Computed values

Crystal & Case & Method & Remark & Result \\
\hline
OH-terminated wz-CoO(0001), 5.7 bridge-bonded OH per nm², a model for cobalt's native oxide & reaction Mo(PhEt)2 → Mo(PhEt)* + PhEt (Mo(PhEt)2 = bis(ethylbenzene)molybdenum), 1.40 nm² of surface per supercell & rev-vdW-DF2//r2SCAN+rVV10 & not checked against measurements; this method nearly closes the oxide's gap & reaction energy from the separated reactants to the adsorbed products -1.58 eV; overall reaction energy, separated reactants to separated products -0.93 eV; by-product desorption energy 0.64 eV \\
monoclinic HfO2(-111) hydroxylated to 2.3 OH/nm² at terminal sites and 2.3 OH/nm² at bridging sites & reaction Hf(NEtMe)4 → Hf(NEtMe)3* + NEtMe* (with further changes of bonds; Hf(NEtMe)4 = tetrakis(ethylmethylamido)hafnium), surface cell area 1.31 nm², p = 10 Pa & transition-state theory on r2SCAN+rVV10 & this method missed its lab check on sticking probabilities; crowded by its periodic images; other bonds change too; the product can fall back, so it assumes a further step that takes 1 s; with estimated vibrations & log₁₀ of the net reaction rate per surface site (s⁻¹) at 150 °C, side reactions ignored 3.5; log₁₀ of the net reaction rate per surface site (s⁻¹) at 250 °C, side reactions ignored 4.0; log₁₀ of the net reaction rate per surface site (s⁻¹) at 350 °C, side reactions ignored 3.1; log₁₀ of the net reaction rate per surface site (s⁻¹) at 450 °C, side reactions ignored -0.3 \\
bare TiN(100) & reaction LaCp3 → La(C5H5)2* + C5H5* (LaCp3 = tris(cyclopentadienyl)lanthanum), 1.16 nm² cell & optB88-vdW//r2SCAN+rVV10 & r2SCAN+rVV10 missed its lab check on barriers; crowded by its periodic images; the path was followed in a higher electronic state & activation energy from the adsorbed state 0.47 eV; ETS − E(separated reactants) -0.83 eV \\
bare Ge(100), with buckled dimers (p(2×2)) & (tert-butyl)phosphine adsorbed, 1.28 nm² cell & transition-state theory on optB88-vdW//r2SCAN+rVV10 & not checked against measurements & Ea(molecular desorption, 250 °C) in the Arrhenius rate law 1.23 eV; log10 of the rate constant for non-dissociative desorption in s⁻¹ at 150 °C 2.5; log10 of the rate constant for non-dissociative desorption in s⁻¹ at 250 °C 5.3; log10 of the rate constant for non-dissociative desorption in s⁻¹ at 350 °C 7.2; log10 of the rate constant for non-dissociative desorption in s⁻¹ at 450 °C 8.5 \\
amorphous SiO2 with Si-bound CH3 groups at an areal density of 4.1 nm⁻² & reaction Hf(NEtMe)4 → Hf(NEtMe)3* + NEtMe* (opening one of the surface's Si-O bonds; Hf(NEtMe)4 = tetrakis(ethylmethylamido)hafnium), surface cell area 1.45 nm², p = 10 Pa & transition-state theory on ωB97M-V//r2SCAN+rVV10 & r2SCAN+rVV10 missed its lab check on sticking probabilities; a lower path may exist; may include the release of crowding strain; one patch of a glass that a learned potential made; the saddle covers only part of the step; the slab may have a lower form & log₁₀ of the net reaction rate per surface site (s⁻¹) at 150 °C, side reactions ignored -16.1; log₁₀ of the net reaction rate per surface site (s⁻¹) at 250 °C, side reactions ignored -14.6; log₁₀ of the net reaction rate per surface site (s⁻¹) at 350 °C, side reactions ignored -13.6; log₁₀ of the net reaction rate per surface site (s⁻¹) at 450 °C, side reactions ignored -13.3 \\
Co(0001) with 1 ML of H in fcc hollow sites & reaction Ru(tmm)(CO)3 → Ru(tmm)(CO)2* + CO* (Ru(tmm)(CO)3 = tricarbonyl(trimethylenemethane)ruthenium), 0.84 nm² of surface per supercell & rev-vdW-DF2//r2SCAN+rVV10 & r2SCAN+rVV10 missed its lab check on barriers; a lower path may exist & activation energy from the adsorbed state 2.18 eV; ETS − E(separated reactants) 1.77 eV \\
amorphous WO3 with 4.1 OH per nm² (a model of tungsten's native oxide) & reaction O-[C5H13O2Si]* + MoO2Cl2 → O-MoOCl2(O[C5H13O2Si])* at a full inhibitor layer of trimethoxy(propyl)silane (bound by Si(nPr)(OMe)3 + H* → SiC5H13O2* + CH4O; 2.0 per nm²), less one molecule per cell,, 1.46 nm² cell & optB88-vdW//r2SCAN+rVV10 & not checked against measurements; from a constrained structure, not a true saddle; one patch of a glass that a learned potential made & ETS − E(separated reactants) 0.90 eV; activation energy from the adsorbed state 1.82 eV \\
amorphous-like RuO2 layer on Ru(0001) with 3.8 surface OH per nm² (modelling Ru's native oxide) & reaction O-H* + Mo(NMe2)4 → O-Mo(NMe2)3* + HNMe2 (Mo(NMe2)4 = tetrakis(dimethylamido)molybdenum), 1.57 nm² of surface per supercell & RPBE//r2SCAN+rVV10 & r2SCAN+rVV10 missed its lab check on barriers; a lower path may exist; includes a change of the surface's moments; includes a rearrangement of the surface; its electronic state is in doubt; one patch of a glass that a learned potential made & activation energy from the adsorbed state -0.62 eV \\